magnesium aluminum selenide (MgAl2Se4) (I-42m), under biaxial strain of +1.5% in the (001) plane; QSGW; calculated smallest valence-to-conduction band gap at the same k-point: 4.041 eV